amorphous InGaZnO4, O atom (bonded to 2 In, 1 Ga and 1 Zn; 2.96 Å from the defect) at an O vacancy holding two H (charge +2; as one H on metal and a hydroxyl; the missing O was bonded to 3 In; nearest metals In at 2.0 Å, In at 2.1 Å, In at 2.3 Å, Zn at 3.1 Å and In at 3.2 Å) / r²SCAN (remark: such values missed their lab check; a learned potential made the glass; the sign means little, as η is near 1) / quadrupole coupling C_Q of ¹⁷O -1.57 MHz / field-gradient asymmetry η 0.95
α-cristobalite SiO$_2$(101) with 4.9 Q3 silanols per nm², etch step (*O)SiF3 + HCl(g) → *OH + SiClF3(g) (HCl breaking the last Si-O back bond; once the site has reacted with 2 HF), 1.63 nm^2 surface supercell / transition-state theory on rev-vdW-DF2//r2SCAN+rVV10 (remark: r2SCAN+rVV10 missed its lab check on barriers) / log10 of the rate of crossing the barrier in s⁻¹ (from the gas at 1 Torr, per free site, 25 °C) -13.5 / log10 of the rate of crossing the barrier in s⁻¹ (from the gas at 1 Torr, per free site, 250 °C) -6.9 / log10 of the rate of crossing the barrier in s⁻¹ (from the gas at 1 Torr, per free site, 600 °C) -3.3 / log10 of the rate constant of crossing the barrier in s⁻¹ (from the adsorbed state, 25 °C) -10.8 / log10 of the rate constant of crossing the barrier in s⁻¹ (from the adsorbed state, 250 °C) -1.2 / log10 of the rate constant of crossing the barrier in s⁻¹ (from the adsorbed state, 600 °C) 3.9